We ran HSE on monoclinic K₂TaNbO₆ [Cm] and found that its calculated lowest direct bandgap is 3.81 eV and its calculated fundamental gap including spin–orbit effects is 3.51 eV. Measurements on KTa0.5Nb0.5O3 (alloy) find a band gap of 3.6 eV.

When Li5ReN4 [Pmmn] is calculated with HSE, the calculated lowest direct bandgap is 4.08 eV.

When monoclinic Rb₂PbGeBr₆ [Pc] is calculated with r²SCAN, the calculated lowest direct bandgap is 2.28 eV.

When wolframite-type zinc tungstate is calculated with HSE, the calculated lowest direct bandgap is 4.44 eV.

When hexagonal KBaP [P6̄2m] is calculated with HSE, the calculated lowest direct bandgap is 1.31 eV.

We ran HSE on tetragonal chromium(II) selenide [P4/nmm] and found that its calculated lowest direct bandgap is 1.62 eV.

When YF3 [Cmcm] is calculated with HSE, the calculated lowest direct bandgap is 9.86 eV.

We ran HSE on rock-salt magnesium sulfide and found that its calculated lowest direct bandgap is 4.83 eV.